Within LAK on r2SCAN geometries, Mo:MgZnO2 (Pmc2₁) at [Mo] = 6.6×10²⁰ cm⁻³, i.e. 3.12% of the Mg sites (ordered alloy, periodic array of neutral dopants, at the undoped r2SCAN lattice, site symmetry 1, no spin-orbit coupling) (remark: not checked against measurements; another form is close in energy, and other methods may prefer it) is found to have an impurity potential seen by electrons 0.78 eV from EC at a crystal momentum transfer of 0.56 Å⁻¹ (rms matrix element × V_cell) of 68 eV Å³.
Within LAK on r2SCAN geometries, InP (F-43m) with As on 3.12% of the P sites (6.1×10²⁰ cm⁻³) (periodic array of neutral dopants, at the undoped r2SCAN+rVV10 lattice, no spin-orbit coupling) (remark: not checked against measurements) is found to have an impurity potential seen by electrons 0.90 eV from EC at a crystal momentum transfer of 0.93 Å⁻¹ (rms matrix element × V_cell) of 14 eV Å³.